First-principles data

CH₂C on I/Ir(111) at an I precoverage of 3.9 atoms/nm² (slab cell with a surface area of 1.03 nm²) was studied in rev-vdW-DF2, where its shortest adsorbate-to-substrate C–Ir bond distance equals 1.97 Å, its intra-adsorbate C–C bond length equals 1.42 Å and its d(C–H) in the adsorbate equals 1.09 Å.